First-principles data

formula & symmetry & functional & shortest In–In distance [Å] & shortest Y–Ga distance [Å] \\
\hline
GaIn$_{2}$Y & P4/mmm, tetragonal & r2SCAN & 3.13 & 3.13 \\